DFT results

crystal & space group & system & theory & remark & result \\
\hline
fcc titanium & - & Mn(Ti) center, 1 in every 27 substituted & DFT (r2SCAN) & - & DOS near E_F (about ±0.4 eV) 1.514 states/eV per atom; electron spin polarization in an energy window around E_F -1.72 %; net spin magnetisation per cell 2.806 Bohr magnetons; maximum local spin moment 3.737 Bohr magnetons \\
Pt2Ni3CuAl6 & Amm2, No. 38 & Fe(Pt) center (next to 8 Al, 1 Cu, 1 Ni and 4 Pt), 1 in every 4 substituted & DFT (r2SCAN) & - & DOS near E_F (about ±0.4 eV) 0.329 states/eV per atom; electron spin polarization in an energy window around E_F 0.32 %; net spin magnetisation per cell 1.25 Bohr magnetons; maximum local spin moment 1.593 Bohr magnetons \\
Hf3Ti2Ge3 & P63/mcm & Pb substituting for Ge, 1 in 12 & DFT-PBEsol & - & DOS near E_F (about ±0.4 eV) 0.579 states/eV per atom \\
Ca3InNSb2 & Immm, No. 71 & Si(Sb) center, 1 in every 10 substituted & r2SCAN+SOC & - & DOS near E_F (about ±0.4 eV) 0.252 states/eV per atom \\
Ca2Ir2GaSi & P4mm & neutral O interstitial, 24-atom cell & r2SCAN+D3(BJ) & - & DOS near E_F (about ±0.4 eV) 0.368 states/eV per atom \\
CaAu4Al8Si & P4mm & - & r2SCAN-L & - & DOS near E_F (about ±0.4 eV) 0.275 states/eV per atom \\
δ-titanium hydride & Fm-3m, No. 225 & - & DFT (r2SCAN) & - & DOS near E_F (about ±0.4 eV) 0.449 states/eV per atom \\
Sr2Cu4GeAs3 & P-4m2, No. 115 & - & hybrid DFT (HSE06) & - & DOS near E_F (about ±0.4 eV) 0.250 states/eV per atom \\
La2Ag2SiSn & P3m1, No. 156 & V(Si)[0] center, simulation box of 24 atoms & hybrid DFT (HSE06) & doubtful: the cells may differ in a second way, such as a distortion that only some of them made, so their differences needn't come from the stated change & DOS near E_F (about ±0.4 eV) 0.355 states/eV per atom \\
Nb7Mo5 & Cmmm, No. 65 & V(Mo)[0] center (next to 8 Nb), simulation box of 24 atoms & DFT-PBEsol & - & DOS near E_F (about ±0.4 eV) 0.861 states/eV per atom \\
TaPd9InGa & I4/mmm & - & BEEF-vdW & - & DOS near E_F (about ±0.4 eV) 0.412 states/eV per atom \\
L12 TiRh3 & - & Cr(Ti) center, 1 in every 8 substituted & optB86b-vdW & - & DOS near E_F (about ±0.4 eV) 0.857 states/eV per atom \\
SrMg5 & P4/mmm, No. 123 & Zr(Sr) center, 1 in every 9 substituted & TPSS & doubtful & DOS near E_F (about ±0.4 eV) 0.495 states/eV per atom \\
In5S8 & I-4m2, No. 119 & - & DFT-PBEsol & - & DOS near E_F (about ±0.4 eV) 0.699 states/eV per atom \\
Ti4Au4Al3In & Imm2 & - & DFT-PBEsol & doubtful: the average over energy may be far from the value at the Fermi level itself, and can even change the other way & DOS near E_F (about ±0.4 eV) 0.855 states/eV per atom \\
SrLaIr & P3m1, No. 156 & - & DFT-PBEsol & - & DOS near E_F (about ±0.4 eV) 0.513 states/eV per atom \\